First-principles data

According to DFT-PBEsol, rhombohedral PbCdSSe [R3m, rhombohedral] (+1.6% (0001) biaxial strain) has an out-of-plane strain ε⊥ for the (0001) orientation of -1.796 %. At the DFT-r2SCAN level, Zr3Al3C5 [P63/mmc] (+2% biaxial strain in the (0001) plane) shows an out-of-plane strain ε⊥ for the (0001) orientation of -0.972 %.